crystal, space group, case, method, result
SrTiNb2N5, C2/m, -, DFT-r2SCAN, V/N 13.1 Å³ per atom
Nb2Se5, P21/m, -, r2SCAN+rVV10, ρ_calc 6.21 g/cm3; energy relative to competing phases 29 meV/atom; cohesive energy 4.73 eV/atom; D(E_F) 0.26 per eV per atom
InAl3N4, Pmn21, -, DFT-r2SCAN, E_f -1.23 eV/atom
MnSc2In2Al3O12, P-6m2, compare: mixture, BEEF-vdW against the same mixture relaxed again, ΔE vs. competing-phase mixture (BEEF-vdW) 29 meV/atom
CoPd2ZrO6, P1, -, DFT-r2SCAN, maximum local magnetic moment 2.51 μ_B; μ_0M_s 0.00 T; FM stabilisation energy against the most favourable competing order -15 meV per magnetic atom
ThTe2I2, C2/m, -, r2SCAN+rVV10, magnetization M 0.00 μB per atom
NiScRhO5, P3c1, -, r2SCAN+U, V/N 10.5 Å³ per atom
bismuth indate, P-1, -, derived from the RPA on the volume (on r2SCAN's orbitals), mass density ρ within the random phase approximation (RPA) 8.48 g/cm3
MnV2O5, C2/c, -, r2SCAN+U, maximum local magnetic moment 4.16 μ_B; μ_0M_s 0.00 T; FM stabilisation energy against the most favourable competing order -34 meV per magnetic atom
Cs5Au6, P4/mmm, (105) face, DFT-r2SCAN, work function Φ 2.32 eV
LaCoNi4, Cmmm, (041) face, DFT-r2SCAN, surface energy σ 1.80 J/m²
LiBeTiF7, R3, -, DFT-r2SCAN, E_f -3.51 eV/atom